At the HSE level, the C$_{O}$-Vac$_{O}$ associate in monoclinic HfO$_{2}$ (P2$_{1}$/c) (on the O site with 4 Hf neighbours at a mean 2.20 Å and the O site with 3 Hf neighbours at a mean 2.08 Å, net spin 1 μB at charge -1 and 0 μB at charge -2, in a metastable form at charge -2) (remark: such values missed their lab check) shows an E(q = -1, R$_{eq}$ of q = -2) − E(q = -1, R$_{eq}$ of q = -1) of 0.99 eV, a S (q = -1, from the q = -2 geometry) of 34, an effective phonon frequency ħΩ for charge state -1 in the -1/-2 configuration coordinate diagram of 23 meV, an E(q = -2, R$_{eq}$ of q = -1) − E(q = -2, R$_{eq}$ of q = -2) of 0.90 eV, a S (q = -2, from the q = -1 geometry) of 31 and an effective phonon frequency ħΩ for charge state -2 in the -1/-2 configuration coordinate diagram of 22 meV.
At the r2SCAN+rVV10 level, the band of the in-plane vibration of H bonded to three Ir (mixed with the rock of CH2 bonded to two Ir; the higher in wavenumber of 2 such; one mode per cell) at the reacting site after the step Me* → CH2* + H* (earlier: Me is adsorbed alone) on bare Ir(111) surface (1.0 nm² cell) (remark: not checked against measurements; other bonds also changed, which the equation doesn't show; the product may have lower forms) shows an infrared intensity per cell for polarization perpendicular to the surface of 0.3 km/mol.
At the r2SCAN ΔSCF on HSE06 geometries level, a Zn atom (bonded to 4 O at 1.88 to 2.02 Å; 1.5 Å from the defect's centre; 2.3 Å into the amorphous In3GaZn2O8 from the interface) at an In vacancy with added H (charge -2; 2.3 Å into the amorphous In3GaZn2O8 from the interface) in a stack of amorphous Al2O3 on amorphous In3GaZn2O8 (remark: atoms' shifts narrowly missed their lab check; one small model of the interface; includes a wider rearrangement of the stack; atoms move off their sites) shows a Zn 2p BE shift (reference: mean peak position inside the amorphous In$_{3}$GaZn$_{2}$O$_{8}$, defect absent) of -0.49 eV.
According to r²SCAN, an O atom (bonded to 3 In; 2.73 Å from the defect) at interstitial H (charge -1; as a hydroxyl; nearest metals In at 2.4 Å, In at 2.5 Å, In at 2.7 Å, In at 2.9 Å and In at 2.9 Å) in amorphous In2O3 (remark: such values missed their lab check; a learned potential made the glass; it may ionize in a larger cell; metals trap two of the electrons, and in HSE06 such forms are almost never as stable as charge +1; includes a lasting rearrangement of the glass) has a C_Q (e²qQ/h) of ¹⁷O of 4.24 MHz and a quadrupolar asymmetry parameter η$_{Q}$ of 0.02.
According to RPBE//rev-vdW-DF2, CH2CH2OH adsorbed on Rh(111) precovered with 1.9 (EtCp) per nm² (1.57 nm² cell) (remark: the same calculation in rev-vdW-DF2 missed its lab check on clean surfaces; the clean surface's cell may differ in width) has a ΔE$_{ads}$ relative to the clean surface (positive = weaker adsorption) of 0.04 eV.
At the HSE level, the Vac$_{Si}$-O$_{i}$ associate in zincblende GeSi (F-43m) (an ordered alloy, net spin 0 μB at charge 0 and 1 μB at charge -1) (remark: the same atoms are lower as another defect; from an extrapolated curve; such barriers missed their lab check, and real ones can be far lower) shows a classical activation energy for electron capture at charge 0, from the CC diagram of 0.35 eV.
According to r2SCAN ΔSCF on HSE06 geometries, an O atom (bonded to 1 Si at 1.62 Å and 1 Al at 1.70 Å with an angle of 139°; bonded to the added Al; at the Si0.75Ge0.25/SiO2 interface at the channel's upper face) at a Si dangling bond (backed by one Ge, one O and one Si) with Al in place of the Si (charge 0; 0.7 Å into the Si0.75Ge0.25 from the Si0.75Ge0.25/SiO2 interface at the channel's upper face) in a stack of HfO$_{2}$/SiO$_{2}$/Si$_{0.75}$Ge$_{0.25}$(001) (channel strained to Si) (remark: atoms' shifts narrowly missed their lab check; one small model of the interface; the alloy is an ordered stand-in) has an O 1s BE shift vs. the same atom without the defect of -0.65 eV.
According to r2SCAN on HSE06 geometries, the N$_{O}$-H$_{i}$ associate in A-type La$_{2}$O$_{3}$ (charge -1, spin 1/2, on the O site with 6 La at a mean 2.73 Å, about C3v symmetry, nucleus: La with 6 O at 2.36 to 2.78 Å, 1 H at 2.38 Å and 1 N at 2.83 Å, 2.38 Å from the atom with the most spin, mean of 3 alike) (remark: this charge is never the stable one) has a Voronoi spin population of the atom of 0.063 electrons.
According to r2SCAN+rVV10, acetylacetone in its enol form on bare Cu(110) (coverage 0.93 per nm², intact) has a minimum O-Cu distance between adsorbate O and surface Cu of 2.06 Å, a minimum C-Cu distance between adsorbate C and surface Cu of 2.17 Å, a largest C-O bond length change, adsorbed minus free molecule of 0.060 Å, a maximum adsorption-induced C–C bond length change of 0.039 Å and a largest O-H bond length change, adsorbed minus free molecule of -0.036 Å.
At the r2SCAN on HSE06 geometries level, the C$_{O}$-Ta$_{Zr}$ associate in monoclinic O$_{2}$Zr (P2$_{1}$/c) (charge 0, spin 1/2, on the O site with 4 Zr at a mean 2.21 Å, about C1 symmetry, nucleus: C with 1 Ta at 2.04 Å and 3 Zr at 2.25 to 2.35 Å, part of the defect and with the most spin) (remark: this charge is never the stable one; in a test radical the isotropic part was over 25% off the all-electron value) shows a ¹³C isotropic hyperfine parameter a$_{iso}$ of 80.6 MHz and a dipolar ¹³C hyperfine coupling constant T (A∥ = a$_{iso}$ + 2T) of 58.7 MHz.
At the r2SCAN ΔSCF on HSE06 geometries level, a Si atom (bonded to 3 Si at 2.36 to 2.50 Å; 2.0 Å from the defect's centre; 7.8 Å into the Si from the other interface) at a Si vacancy (charge 0; 7.5 Å into the Si from the interface) in a stack of pseudomorphic Si0.75Ge0.25 on Si(001) (remark: atoms' shifts narrowly missed their lab check; one small model of the interface; the frozen core made Si's shifts 12% too large in test molecules; includes this model's interface dipole) shows an E$_{B}$(Si 2p) − ⟨E$_{B}$⟩(Si 2p inside defect-free Si$_{0.75}$Ge$_{0.25}$) of -0.08 eV.
According to HSE, Si on Hf's site next to W on Hf's site in HfZrO4 (Pc) (polar orthorhombic phase, Hf and Zr in alternate (001) planes, charge -1, spin 3/2, about C1 symmetry, nucleus: Zr with 7 O at 2.05 to 2.28 Å, 3.42 Å from the atom with the most spin) (remark: not checked against measurements) has a ⁹¹Zr quadrupole coupling constant C$_{Q}$ of 14.2 MHz and an electric field gradient asymmetry parameter of 0.80.